Simulation summary

Formula, Case, Theory, Remark, (+2/+1) charge transition level above the VBM of amorphous In2O3 [eV], (+2/0) charge transition level above the VBM of amorphous In2O3 [eV]
a-HfO2/a-In2O3 interface with a nearby oxygen vacancy, "d_int = 1.0 Å (in a-HfO2, from interface #1)", TASK, one site in one model; one charge is only metastable; a lower structure may be missing; the same calculation in HSE06 missed its lab check, 2.85, 2.44